DFT results

[GGA-PBEsol] BiYNa (I4/mmm): density of states within about 0.2 eV of the Fermi level = 0.640 states/eV per atom
[PBE+rVV10L] Hf3Sb (P63/mmc), (0001) surface, 10.3 Å film: density of states within about 0.2 eV of the Fermi level = 0.758 states/eV per atom